1. C (space group Fd-3m): LDA Poisson's ratio (Hill) 0.082, empirical-model Hv 80.63 GPa, speed of sound (longitudinal, polycrystalline) 18.18 km/s, isotropic aggregate VS 12.27 km/s, θD^el 2242 K; vs observed: Poisson's ratio 0.07 (diamond, indenter), hardness 8000 kgf/mm², or 78.45 GPa (diamond), longitudinal speed of sound 18000 m/s (diamond), transverse speed of sound 12.31 km/s (cubic, 298 K, quasi-isotropic), Debye temperature 2230 K (diamond, low-temperature value)
2. Ti4HgPbC2 (space group P-6m2), -0.5% biaxial strain in the (11-20) plane: GGA-PBEsol D(E) averaged from about 0.2 eV below to about 0.2 eV above EF 0.406 states/eV per atom, strain energy Es 0.689 meV per atom, mean in-plane stress (negative in compression) -1.511 GPa
3. LaYO3 (space group P3m1), +2% biaxial strain in the (0001) plane: PBE0@PBE calculated energy band gap 6.51 eV
4. TaVSe5 (space group I4mm): GGA-PBEsol unit-cell parameter a 6.576 angstrom, unit-cell edge length c 11.69 angstrom, theoretical density 4.117 g/cc, average nearest-neighbor distance ⟨dNN⟩ 2.332 angstrom, shortest bond length from Ta to its first coordination sphere 2.358 angstrom, longest Ta–neighbour distance in the first coordination sphere 2.454 angstrom
5. CrMoN2 (space group P3m1), +0.75% shear strain between [11-20] and [0001]: GGA-PBE (remark: doubtful) average nearest-neighbor distance ⟨dNN⟩ 2.080 angstrom, shortest bond length from N to its first coordination sphere 2.036 angstrom, longest N–neighbour distance in the first coordination sphere 2.220 angstrom
6. Ba3HfTi2O9 (space group Pmm2), +2.4% biaxial strain in the (100) plane: r²SCAN (remark: doubtful) hole eff. mass (directional harmonic avg.) 1.396 m_0
7. GePbC2 (space group P-6m2): rev-vdW-DF2 lowest q = 0 optical phonon frequency ν_opt (minus sign if imaginary) -274.5 cm-1
8. Bi2As2SeS3Te2, sheet, on the lattice of Bi2Sb2SeS3Te2: GGA-PBE (remark: doubtful) ionization energy 5.86 eV